| crystal | symmetry | case | experimental value | method | remark | result |
|---|---|---|---|---|---|---|
| the reaction MoN(PF3)2* → Mo(PF3)2* + N* on Mo/N-terminated β-Mo2N(001) | - | - | - | rev-vdW-DF2 | - | Mo–N distance in the transition state, breaking bond 2.76 angstrom; ν_imag of the transition state (magnitude, slab frozen) 100 1/cm; net QTAIM charge on the adsorbate in the transition state -1.81 e; E_ZPE(TS) − E_ZPE(IS) -0.03 eV |
| HfO2 (amorphous, 6.7 surface OH per nm²) | - | surface Hf atom (bonded to 6 O, and to F of the adsorbate; 1.4 Å below the adsorbate-free surface's top heavy atom) beside intact adsorbed hexafluoroacetylacetone (enol), areal coverage of 0.84 per square nanometer | - | r²SCAN on r²SCAN+rVV10 geometries | one small patch, and a learned potential made the glass; at best metastable, as a reacted form is lower; a bond of the surface opens | initial-state Bader charge of Hf (no core hole) 2.66 e; Bader charge of Hf with the core hole (hole charge included) 2.82 e |
| unsupported 8-cation-layer (001) slab cleaved from ferroelectric o-ZrO2 (Pca21) | - | polar along c, 1×2 lateral cell, O²⁻ excess on the positive face and equal deficit on the negative face, each 1 per 53 Å² | - | r²SCAN on r²SCAN+rVV10 geometries | not checked against measurements | E_surf (mean of both faces) 1.9 J/m^2; relative energy with the bulk monoclinic (P21/c) phase set to zero 441.1 meV per cation; energy of the parent bulk crystal relative to the bulk monoclinic (P21/c) phase 50.0 meV per cation; vacuum level step across the film (positive-polarization side minus negative-polarization side) -0.14 eV |
| reaction IrF3Cl(g) + e⁻ → IrF2Cl⁺(g) + F⁻(g) + e⁻ | - | - | - | PBE0-D3(BJ)//ωB97X-D3(BJ) | not checked against measurements; a ground state's spin is unsure | thermochemical threshold at 0 K 10.57 eV |
| FeB-type hafnium monosilicide | - | - | - | r²SCAN with spin–orbit coupling | not checked against measurements | G/A (ballistic) across (001) 0.163 ×10¹⁵ S/m²; G/A (ballistic) across (100) 0.188 ×10¹⁵ S/m²; G/A (ballistic) across (010) 0.203 ×10¹⁵ S/m²; G/A (ballistic) across (110) 0.197 ×10¹⁵ S/m²; G/A (ballistic) across (101) 0.176 ×10¹⁵ S/m²; G/A (ballistic) across (011) 0.194 ×10¹⁵ S/m² |
| ordered Hf0.5Zr0.5O2 | Pc | (V_O + C_O) complex, polar orthorhombic phase, Hf and Zr in alternate (001) planes, charge +1, spin 1/2, on the O site with 2 Hf and 2 Zr at a mean 2.19 Å and the O site with 2 Hf and 2 Zr at a mean 2.19 Å, about C1 symmetry, nucleus: Hf with 7 O at 2.03 to 2.26 Å, 4.45 Å from the atom with the most spin | - | PBEsol on HSE06 geometries | this charge is never the stable one; the isotropic part lacks core polarization | isotropic hyperfine coupling constant of ¹⁷⁷Hf 19.5 MHz; axial part (A∥ − A_iso)/2 of the ¹⁷⁷Hf hyperfine tensor 1.76 MHz |
| beta-molybdenum diboride | R-3m | - | MoB2 (phase not stated): formation enthalpy -23 kcal/mol (298 K) | optB88-vdW//rev-vdW-DF2 | not checked against measurements | heat of formation -0.4 eV per atom |
| gaseous RuO2(OH) | - | name: hydroxodioxoruthenium | - | PBE0-D3(BJ)//ωB97X-D3(BJ) | not checked against measurements; the double hybrid and the other functionals disagree | vertical ionisation energy (VIE) 10.29 eV |
| bare Si0.5Ge0.5(100), with buckled dimers (p(2×2)) | - | reaction PCl3 → PCl2* + Cl*, 1.22 nm² cell, gas at 10 Pa | - | transition-state theory on HSE06-D3(BJ)//r²SCAN+rVV10 | r2SCAN+rVV10 missed its lab check on sticking probabilities; an upper limit; no saddle was found; one random arrangement of the alloy | log10 of the site-normalised net rate (s⁻¹) at 150 °C, parallel reactions not considered 4.3; log10 of the site-normalised net rate (s⁻¹) at 250 °C, parallel reactions not considered 4.3; log10 of the site-normalised net rate (s⁻¹) at 350 °C, parallel reactions not considered 4.3; log10 of the site-normalised net rate (s⁻¹) at 450 °C, parallel reactions not considered 4.2 |
| gaseous InCl2(NEt2)⁺ | - | doublet, cation of: dichloro(diethylamido)indium | - | ωB97X-D3(BJ) | the ion is at best metastable | zero-point energy 3.805 eV |
| 4H-carborundum | - | Cr_Si center, 4H polytype, charge +1, spin 1/2, on the hexagonal site of Si, about C1 symmetry, nucleus: Si with 4 C at 1.87 to 1.91 Å, 3.1 Å from the atom with the most spin, the higher in isotropic coupling's size of 2 such | - | PBEsol on HSE06 geometries | the isotropic part lacks core polarization | isotropic HFCC of ²⁹Si -15.4 MHz; ²⁹Si dipolar hyperfine coupling T (A∥ = a_iso + 2T) -2.54 MHz |
| interstitial O in the subsurface of Al/Co-terminated CoAl(110) | - | O areal density 1.5 nm⁻², energetically preferred site in the top 2.15 Å of the solid | - | rev-vdW-DF2 | this method missed its lab check on pure metals | absorption energy E_abs (O from gaseous H2O minus H2, negative values exothermic) 1.18 eV; energy with respect to surface-adsorbed O 2.01 eV |